r2SCAN+rVV10 gives polar orthorhombic (Pca21) HfO2 with Sr on 3.12% of the cation sites and compensating vacancies on 1.56% of the O sites (clamped to the polar phase's (111) plane at -1% biaxial strain, in its own lowest orientation, one quasi-random Hf31SrO63 cell) an effective coordination number of Sr of 6.3, a mean bond length of Sr of 2.427 Å, an effective coordination number of Hf of 6.7, a mean bond length of Hf of 2.122 Å, an effective coordination number of O of 3.4 and a mean bond length of O of 2.123 Å.